| formula | space group | theory | atomic volume [A^3/atom] |
|---|---|---|---|
| V3O7 | C2 | DFT-r2SCAN | 11.6 |